Computed values

* wurtzite zinc monoxide (P6<sub>3</sub>mc), sodium-on-zinc substitution paired with a sulfur-on-oxygen substitution, charge +1, atom: Na with 5 O at 2.16 to 2.72 Å, 3 Zn at 2.61 to 2.79 Å and 1 S at 2.68 Å, part of the defect: HSE06 ΔSCF on r²SCAN geometries (remark: such values missed their lab check, which had only other elements) Na 1s core-level shift with respect to Na_Zn in the -1 charge state 1.77 eV